When tetragonal CaFeMnGe<sub>2</sub> in No. 119 is calculated with LDA, the magnetic moment is 0.58 μ_B/atom.

When tetragonal SrAuSi<sub>3</sub> in No. 107 is calculated with PBEsol, the formation energy is -0.45 eV atom⁻¹.

When hexagonal HfTi<sub>2</sub>B<sub>6</sub> in No. 191 is calculated with HSE06, the calculated bandgap energy is 0.00 eV.

We ran PET-OMAD-S+D3(BJ) (machine-learned potential) on wurtzite magnesium selenide in No. 186 and found that its average volume per atom is 25.3 Å³/atom.